Simulation summary

Ba2CaAu4Ga3 [P-4m2] by r2SCAN meta-GGA → absorption of a small sphere in water (400 to 700 nm) 25 μm²/μm³, absorption of a small sphere in water (700 to 1350 nm) 5.9 μm²/μm³
LaMg2PtGa [I4mm] by r2SCAN meta-GGA → resistivity times mean free path along worst axis 17.1 ×10⁻¹⁶ Ω m²